Simulation summary

crystal; case; functional; remark; ground-state partial charge on Al from Bader analysis [e]; Bader charge on core-ionised Al, counting the hole's positive charge [e]
hydroxylated α-Al2O3 (0001) facet with bridge-bonded OH at a surface concentration of 15.3/nm²; "surface Al atom (bonded to 5 O; 1.3 Å below the adsorbate-free surface's top heavy atom) beside the adsorbed product of the step OH* + CF3COOH → O2CCF3* + H2O, adsorbate coverage of 0.73 per nm²"; r2SCAN on r2SCAN+rVV10 geometries; the product may have lower forms; 2.51; 2.96